Calculated properties

According to RPBE//r²SCAN+rVV10, a neutral C atom on As's site in clean AlAs(001)-c(4×4)β (1.28 nm² cell) (remark: r2SCAN+rVV10 missed its lab check; a carrier lies partly on the slab's underside; may include the trapping of the dopant's carrier) has a ΔE_seg from layer 8 to the top layer (negative values favour segregation) of 0.78 eV, a segregation energy from the eighth atomic layer to the second atomic layer (a fourfold site next to two anions) (negative if favourable) of 0.08 eV, a segregation energy from the eighth atomic layer to the second atomic layer (a threefold site next to one anion) (negative if favourable) of 0.19 eV, a 8th-to-4th-layer segregation energy (negative if favourable) of -0.55 eV and a ΔE_seg from layer 8 to layer 6 (negative values favour segregation) of -0.01 eV.

At the rev-vdW-DF2//r²SCAN+rVV10 level, a neutral N atom on C's site in H-covered diamond(111) (0.88 nm² cell) (remark: r2SCAN+rVV10 missed its lab check; a carrier lies partly on the slab's underside; a state is metallic, and so sensitive to the k-mesh; may include the trapping of the dopant's carrier) shows a segregation energy from the eighth atomic layer to the top atomic layer (negative if favourable) of -0.51 eV, a segregation energy from the eighth atomic layer to the fourth atomic layer (negative if favourable) of -0.05 eV and a segregation energy from the eighth atomic layer to the top atomic layer, with that site's H gone to the gas as ½ H2 (negative if favourable) of -2.76 eV.